Calculated properties

[r2SCAN+rVV10] TiSbS4 (C2/m): electric field gradient Vzz at Ti = -1.26 ×10²¹ V/m², asymmetry parameter of the electric field gradient at Ti = 0.20, Ti NQCC (absolute value) = 7.54 MHz, max. NQR freq. (Ti) = 1.61 MHz, electric field gradient Vzz at Sb = 2.96 ×10²¹ V/m², asymmetry parameter of the electric field gradient at Sb = 0.87
[r2SCAN] Y3Mg3CuGaAl (P-6): electric field gradient Vzz at Cu = 0.45 ×10²¹ V/m², asymmetry parameter of the electric field gradient at Cu = 0.00, Cu NQCC (absolute value) = 2.41 MHz, max. NQR freq. (Cu) = 1.20 MHz, electric field gradient Vzz at Ga = -6.13 ×10²¹ V/m², asymmetry parameter of the electric field gradient at Ga = 0.00
[r2SCAN+rVV10] TlMnGeSe3 (P2_1/m): electric field gradient Vzz at Tl = -7.15 ×10²¹ V/m², asymmetry parameter of the electric field gradient at Tl = 0.12, electric field gradient Vzz at Mn = 2.44 ×10²¹ V/m², asymmetry parameter of the electric field gradient at Mn = 0.24, Mn NQCC (absolute value) = 19.5 MHz, max. NQR freq. (Mn) = 5.78 MHz
[r2SCAN+rVV10] Rb3NaTh2Te6 (C2/m): electric field gradient Vzz at Na = 0.53 ×10²¹ V/m², asymmetry parameter of the electric field gradient at Na = 0.09, Na NQCC (absolute value) = 1.34 MHz, max. NQR freq. (Na) = 0.669 MHz, electric field gradient Vzz at Th = 8.11 ×10²¹ V/m², asymmetry parameter of the electric field gradient at Th = 0.92
[r2SCAN] Pd6AuAl2 (Fmmm): electric field gradient Vzz at Al = -0.63 ×10²¹ V/m², asymmetry parameter of the electric field gradient at Al = 0.23, Al NQCC (absolute value) = 2.24 MHz, max. NQR freq. (Al) = 0.665 MHz
[r2SCAN+rVV10] C16H13ClO3 (P-1): electric field gradient Vzz at Cl = 34.7 ×10²¹ V/m², asymmetry parameter of the electric field gradient at Cl = 0.13, Cl NQCC (absolute value) = 68.5 MHz, max. NQR freq. (Cl) = 34.4 MHz
[r2SCAN+rVV10] La5Sn2OSe (P4/mmm): electric field gradient Vzz at Sn = 0.84 ×10²¹ V/m², asymmetry parameter of the electric field gradient at Sn = 0.00, electric field gradient Vzz at O = 6.18 ×10²¹ V/m², asymmetry parameter of the electric field gradient at O = 0.00, O NQCC (absolute value) = 3.82 MHz, max. NQR freq. (O) = 1.15 MHz
[r2SCAN+rVV10] TlIn2PaSe4 (P2/m): electric field gradient Vzz at Tl = -7.15 ×10²¹ V/m², asymmetry parameter of the electric field gradient at Tl = 0.34
[r2SCAN] YW2Si2 (I4/mmm): electric field gradient Vzz at Y = -6.07 ×10²¹ V/m², asymmetry parameter of the electric field gradient at Y = 0.00, electric field gradient Vzz at W = 12.9 ×10²¹ V/m², asymmetry parameter of the electric field gradient at W = 0.00, electric field gradient Vzz at Si = 1.28 ×10²¹ V/m², asymmetry parameter of the electric field gradient at Si = 0.00
[r2SCAN] ZnPaF6 (Fm-3m): electric field gradient Vzz at Zn = 0.00 ×10²¹ V/m², electric field gradient Vzz at Pa = 0.00 ×10²¹ V/m², electric field gradient Vzz at F = 6.80 ×10²¹ V/m², asymmetry parameter of the electric field gradient at F = 0.00
[r2SCAN] ScRh4ZnGa2 (P4/mmm): electric field gradient Vzz at Zn = 0.16 ×10²¹ V/m², asymmetry parameter of the electric field gradient at Zn = 0.00, Zn NQCC (absolute value) = 0.480 MHz, max. NQR freq. (Zn) = 0.144 MHz
[r2SCAN] Na3RhH4 (Cmcm): electric field gradient Vzz at Rh = 18.6 ×10²¹ V/m², asymmetry parameter of the electric field gradient at Rh = 0.04
[r2SCAN] Ca2AuSn (P4/mmm): electric field gradient Vzz at Ca = -1.02 ×10²¹ V/m², asymmetry parameter of the electric field gradient at Ca = 0.62, Ca NQCC (absolute value) = 1.00 MHz, max. NQR freq. (Ca) = 0.206 MHz, electric field gradient Vzz at Sn = 17.6 ×10²¹ V/m², asymmetry parameter of the electric field gradient at Sn = 0.00
[r2SCAN] Sc3As2Te (I4/mmm): electric field gradient Vzz at As = -2.80 ×10²¹ V/m², asymmetry parameter of the electric field gradient at As = 0.00, As NQCC (absolute value) = 21.1 MHz, max. NQR freq. (As) = 10.5 MHz, electric field gradient Vzz at Te = 2.25 ×10²¹ V/m², asymmetry parameter of the electric field gradient at Te = 0.00
[r2SCAN+rVV10] BaCoZnP (P4/nmm): electric field gradient Vzz at Ba = -15.9 ×10²¹ V/m², asymmetry parameter of the electric field gradient at Ba = 0.00, Ba NQCC (absolute value) = 90.8 MHz, max. NQR freq. (Ba) = 45.4 MHz, electric field gradient Vzz at Co = -1.75 ×10²¹ V/m², asymmetry parameter of the electric field gradient at Co = 0.00
[r2SCAN+rVV10] C15H12ClF2N3O3 (P-1): electric field gradient Vzz at Cl = 36.3 ×10²¹ V/m², asymmetry parameter of the electric field gradient at Cl = 0.03, Cl NQCC (absolute value) = 71.8 MHz, max. NQR freq. (Cl) = 35.9 MHz